PBE predicts that TaNb2N3 in Amm2 has a cell parameter a of 2.888 Å, a unit-cell edge length b of 2.958 Å and a c lattice constant of 15.37 Å.